First-principles data

formula; symmetry; theory; result
hexagonal GdPdAl; -; r²SCAN; magnetic moment on the gadolinium atom 7.12 μB
Pu2TeF3; C2/m, monoclinic; r²SCAN; magnetic moment on the tellurium atom -0.06 μB